Computed values

Crystal	Symmetry	Case	Theory	Remark	Highest zone-center phonon [cm-1]
cubic Ca₃F₈Pb	#221	+0.8% biaxial strain in the (001) plane	PBEsol	without LO-TO splitting	385